First-principles data

We ran optB88-vdW//r2SCAN+rVV10 on the reaction O-H* + Mo(PhEt)2 → O-Mo(PhEt)(PhEt·H)* (Mo(PhEt)2 = bis(ethylbenzene)molybdenum) on native oxide of molybdenum, modeled as amorphous MoO₃ with 4.1 OH per nm² (simulation cell cross-section 1.46 nm²) (remark: r2SCAN+rVV10 missed its lab check on barriers; a higher saddle may lie on the way; a lower path may exist; one patch of a glass that a learned potential made; other bonds change too) and found that its activation barrier relative to the adsorbed state is 1.68 eV and its apparent activation energy relative to the separated reactants is -1.13 eV.
When the reaction MoH(C5H5)2* + H2 → MoH2(C5H5)* + CpH on amorphous Ta₂O₅ at 4.7 OH·nm⁻² bearing the O-MoH(C₅H₅)₂* species left when Cp2MoH2 reacts with O-H* and gives off H₂ (simulation cell cross-section 1.27 nm²) is calculated with r2SCAN+rVV10 (remark: not checked against measurements; one patch of a glass that a learned potential made; the precursor's own reaction is doubtful; the slab has a lower form), the activation barrier relative to the adsorbed state is 1.99 eV, the apparent activation energy relative to the separated reactants is 1.92 eV, the reaction energy from the separated reactants to the adsorbed products is 0.55 eV, the energy of the separated products relative to the separated reactants is 2.17 eV, the E(separated products) − E(separated reactants), with the surface annealed is 1.95 eV and the byproduct desorption energy, E_des is 1.62 eV.
When the reaction MoO2Br* + H2 → MoHOBr(OH)* on amorphous HfO2 with 6.7 OH per nm², carrying the product of O-H* + MoO2Br2 → O-MoO2Br* + HBr (1.19 nm² cell) is calculated with optB88-vdW//r2SCAN+rVV10 (remark: not checked against measurements; one patch of a glass that a learned potential made), the activation barrier relative to the adsorbed state is 1.53 eV, the apparent activation energy relative to the separated reactants is 1.39 eV and the reaction energy from the separated reactants to the adsorbed products is 0.53 eV.
We ran r2SCAN+rVV10 on the reaction [C4H10O3P]H* + Hf(NMe2)4 → [C4H10O3P]Hf(NMe2)3* + HNMe2 (Hf(NMe2)4 = tetrakis(dimethylamido)hafnium) at a full inhibitor layer of butylphosphonic acid (bound by BuPO3H2 + OH* → PC4H10O3* + H2O; 4.5 per nm²), less one molecule per cell, on hydroxylated ZrO₂(1̄11) in the monoclinic phase, with 4.5 bridging OH/nm² (simulation cell cross-section 1.33 nm²) (remark: not checked against measurements; the reference layer relaxed to a lower form; the top may be a constrained point on the way into the layer) and found that its activation barrier relative to the adsorbed state is 0.10 eV.
We ran ωB97M-V//r2SCAN+rVV10 on the reaction C5H13O3Si* + H* → C5H14O3Si at a full inhibitor layer of trimethoxy(propyl)silane (bound by Si(nPr)(OMe)3 + H* → SiC5H13O2* + CH4O; 2.0 per nm²) on amorphous WO₃, OH coverage 4.1 nm⁻² (native WOx model) (simulation cell cross-section 1.46 nm²) (remark: r2SCAN+rVV10 missed its lab check on layers' densities and losses; one patch of a glass that a learned potential made; the reference surface relaxed to a lower form) and found that its barrier height is 2.14 eV and its reaction energy to the adsorbed products is 0.78 eV.
When the reaction O-H* + MoO2(acac)2 → O-MoO2(acac)* + Hacac (MoO2(acac)2 = bis(acetylacetonato)dioxomolybdenum) at a full inhibitor layer of (dimethylamino)trimethylsilane (bound by SiMe3(NMe2) + H* → SiC3H9* + C2H7N; 2.7 per nm²), less one molecule per cell, on amorphous Al2O3 with 7.2 OH per nm² (1.11 nm² cell) is calculated with ωB97M-V//r2SCAN+rVV10 (remark: not checked against measurements; crowded by its periodic images; one patch of a glass that a learned potential made; the slab has a lower form), the activation barrier relative to the adsorbed state is 0.96 eV.
We ran r2SCAN+rVV10 on the reaction SiMe2(C2H4CF3)(NMe2) → C7H15F3NSi* + H* (by C-H scission, on the surface's metal atoms; SiMe2(C2H4CF3)(NMe2) = (dimethylamino)dimethyl(3,3,3-trifluoropropyl)silane) on bare TiN(100) slab (simulation cell cross-section 1.16 nm²) (remark: this method missed its lab check on barriers) and found that its activation barrier relative to the adsorbed state is 1.51 eV and its apparent activation energy relative to the separated reactants is 0.10 eV.
We ran r2SCAN+rVV10 on the reaction Ru(chd)(CO)2* + H2 → RuH(CO)2(chd·H)* on AlN(0001), with NH2 on three in four of the top Al atoms and NH3 on the rest, carrying the product of Ru(chd)(CO)3 → Ru(chd)(CO)2* + CO (simulation cell cross-section 1.00 nm²) (remark: not checked against measurements; the polar slab has an unscreened field; the surface rearranged as it relaxed) and found that its activation barrier relative to the adsorbed state is 0.47 eV, its apparent activation energy relative to the separated reactants is 0.09 eV and its reaction energy from the separated reactants to the adsorbed products is -0.76 eV.
When the reaction Ru(EtCp)2 → C14H17Ru* + H* (by C-H scission; Ru(EtCp)2 = bis(ethylcyclopentadienyl)ruthenium) on Co(0001)-(1×1)-H with H in fcc sites (simulation cell cross-section 0.84 nm²) is calculated with RPBE//r2SCAN+rVV10 (remark: r2SCAN+rVV10 missed its lab check on barriers; crowded by its periodic images), the activation barrier relative to the adsorbed state is 2.42 eV and the apparent activation energy relative to the separated reactants is 2.75 eV.
When the reaction C2H2N3* + H2O → triazole + OH* at a full inhibitor layer of 1,2,4-triazole (bound by triazole + NH2* → C2H2N3* + NH3; 3.4 per nm²) on amorphous Si3N4 with 4.3 NH2 and 4.3 NH per nm² (1.16 nm² cell) is calculated with optB88-vdW//r2SCAN+rVV10 (remark: r2SCAN+rVV10 missed its lab check on layers' densities and losses; a higher saddle may lie on the way; a lower path may exist; its edge-sharing tetrahedra may be unusually reactive; one patch of a glass that a learned potential made; the slab has a lower form), the activation barrier relative to the adsorbed state is 2.30 eV and the apparent activation energy relative to the separated reactants is 1.55 eV.
When the reaction C4H9S* → C4H8 + SH* at a full inhibitor layer of butanethiol (bound by BuSH → C4H9S* + ½ H2; 5.6 per nm²) on clean copper (110) surface (simulation cell cross-section 1.08 nm²) is calculated with rev-vdW-DF2//r2SCAN+rVV10 (remark: r2SCAN+rVV10 missed its lab check on layers' densities and losses; other bonds change too), the barrier height is 1.61 eV.
When the reaction MoCl5 → MoCl4* + Cl* (opening one of the surface's Si-Si bonds) on Si(100)-(2×1), with one Cl on each dimer atom (1.18 nm² cell) is calculated with HSE06-D3(BJ)//r2SCAN+rVV10 (remark: r2SCAN+rVV10 missed its lab check on barriers; a spin crossing wasn't calculated), the activation barrier relative to the adsorbed state is 1.41 eV and the apparent activation energy relative to the separated reactants is 0.90 eV.